Computed values

- Pt8 Sn1 (I4/mmm), -0.8% (110) biaxial strain: r2SCAN perpendicular strain ε⊥ along the (110) normal 1.142 %
- Fe1 Ni4 Pt4 Ru1 (P4mm), -0.75% (110) biaxial strain: PBEsol perpendicular strain ε⊥ along the (110) normal 0.790 %
- Ag3 Co3 Cu1 Rh1 (P-4m2), -2.25% (110) biaxial strain: PBEsol perpendicular strain ε⊥ along the (110) normal 2.570 %
- SrNi2P2 (I4/mmm), +1.2% biaxial strain in the (110) plane: r2SCAN perpendicular strain ε⊥ along the (110) normal -1.104 %
- Pt4Ag3Sn (I4/mmm), -1.2% biaxial strain in the (110) plane: r2SCAN perpendicular strain ε⊥ along the (110) normal 1.417 %
- Ce2 Pt4 Sn3 Zn1 (P-4m2), -0.75% (110) biaxial strain: PBEsol perpendicular strain ε⊥ along the (110) normal 1.448 %
- Ba2 Hf1 O4 (I4/mmm), +0.5% (110) biaxial strain: PBEsol perpendicular strain ε⊥ along the (110) normal -0.361 %
- Hf3 O10 Sr4 (I4/mmm), +1% (110) biaxial strain: r2SCAN perpendicular strain ε⊥ along the (110) normal -0.706 %